{"formula": "MgCdZnSe2S", "sg": "No. 5", "xc": "LDA", "average electron effective mass [m_e]": 0.13}